Computed values

Formula; Space group; Case; Functional; Remark; Result
gas-phase dissociation GaCl2(NHtBu)⁺ → GaCl(NHtBu) + Cl⁺; -; -; ωB97M-V//ωB97X-D3(BJ); "not checked against measurements; the ion is at best metastable"; dissociation energy (T = 0 K) 8.68 eV
interstitial K in a-SiCN:H with 21 at.% H; -; q = +1 e, averaged over the simulation cells; DD-PBE0 on r2SCAN geometries; "not checked against measurements; the glass is a bond-switching model; the guest binds to a flaw of the glass in some cells; a lower path may be missing"; Em (10 Å, from lowest-energy site) 2.67 eV
amorphous 2:1:1 indium-gallium-zinc oxide; -; O atom (neighbours Ga at 1.83 Å (which has 4 O), In at 2.19 Å (5 O), In at 2.21 Å (6 O), In at 2.58 Å (6 O)), non-defective cell, melt-quench realization 5; r2SCAN ΔSCF; "not checked against measurements; a learned potential made the glass"; core-electron binding energy shift ΔCEBE of O 1s from the O mean in the defect-free film -0.03 eV
NiAl; Pm-3m; free-standing 0.91 nm diameter [100] nanowire, 16 atoms per repeat, as Al8Ni8; RPBE on rescaled r2SCAN geometries; functionals differ widely on its moments; largest atomic moment, m_max 0.00 μB
gaseous SnCl3(NEtMe)⁺; -; doublet, cation of: trichloro(ethylmethylamido)tin; ωB97X-D3(BJ); the ion is at best metastable; "distance between the central Sn atom and a coordinating Cl atom 2.253 Å; r(Sn-N) 2.130 Å; minimum bond angle θ(Cl–Sn–Cl) 114 degrees; largest Cl–Sn–Cl bond angle 116 degrees; smallest ∠(Cl–Sn–N) 103 degrees; maximum bond angle θ(Cl-Sn-N) 104 degrees"
the reaction SiH3Br* → SiH3* + Br* on Si-terminated TiSi(210) (axes b < c < a); -; -; rev-vdW-DF2; "this method missed its lab check; it probably has a faster way to split"; "forward activation barrier from the adsorbed reactant 0.02 eV; ETS − E(gas-phase reactant) -1.59 eV"
amorphous In-Ga oxide (In:Ga = 1:5); -; In atom (bonded to 5 O at 2.08 to 2.26 Å), defect-free, quenched sample 2; r2SCAN with semicore states; "such values missed their lab check, which had only other elements; a learned potential made the glass"; ¹¹⁵In quadrupole coupling C_Q (eQV_zz/h) 282 MHz
wurtzite GaN; P63mc; Li on Ga's site next to interstitial Li, charge -1, Cs symmetry, atom: the defect's Li with the longer distance to its nearest N, with 5 N, 1 Li and 4 Ga as neighbours; r2SCAN; further local modes may be missing; "on-site force constant along the stiffest axis (all other atoms fixed) 8.99 eV/Å²; intermediate principal value of the onsite force-constant tensor Φii (all other atoms clamped) 5.24 eV/Å²; on-site IFC (softest axis, other atoms fixed) 3.66 eV/Å²"
cubic Y2O3; -; O vacancy (V_O), net spin moment: 0 μB for charge 0, 1 μB for charge -1; DD-r2SCAN + one-dimensional multiphonon theory with HSE06 coupling; "depends on where the coupling is taken; such values missed their lab check badly, and real capture can be far faster"; direct multiphonon electron capture cross-section at 300 K, charge state 0 2.8e-17 cm²
θ-Al2O3; -; O vacancy (V_O), charge +1, spin 1/2, on the O site with 3 Al at a mean 1.83 Å, about Cs symmetry, nucleus: O with 3 Al at 1.76 to 1.89 Å, 3.45 Å from the atom with the most spin, mean of 2 alike; PBEsol on HSE06 geometries; this charge is never the stable one; "¹⁷O Fermi contact term -10.1 MHz; A_dip(¹⁷O) (A∥ = A_iso + 2A_dip) -2.05 MHz; ¹⁷O CQ 3.25 MHz; spin-up minus spin-down electron count in the atom's Voronoi cell 0.018 electrons"
one added water molecule (whole or as two hydroxyls) in amorphous In-Ga-Zn oxide (In:Ga:Zn = 5:1:3); -; at a site beside a void where it rests at charge 0 as two hydroxyls, with O bonded to In at 2.15 Å, In at 2.31 Å, and O bonded to Zn at 2.25 Å, In at 2.35 Å, In at 2.42 Å; HISS; "a learned potential made the glass; not checked against measurements, and a related check on crystals missed; one site in one model; includes a lasting rearrangement of the glass"; energy of the hydroxyl pair with respect to the undissociated molecule -1.24 eV
H-passivated Si(111) (initially one H per top-layer Si) with HF added at a coverage of 2.6 nm⁻²; -; recoil ejection of SiF3 from the surface, single trajectory, recoil energy 5.535 eV, whole SiF3 group kicked along the outward surface normal, 1 Si–Si bond to the surface, group's Si atom 0.65 Å below the topmost atom, 1.15 nm² cell, 0 K; r2SCAN molecular dynamics; -; "magnetization integrated over the atomic spheres of the SiF3 at 14.8 fs 0.00 μB; magnetization integrated over the atomic spheres of the SiF3 at 31.3 fs 0.00 μB; magnetization integrated over the atomic spheres of the SiF3 at 50.8 fs 0.00 μB; magnetization integrated over the atomic spheres of the SiF3 at 73.3 fs 0.00 μB; magnetization integrated over the atomic spheres of the SiF3 at 103.3 fs 0.34 μB"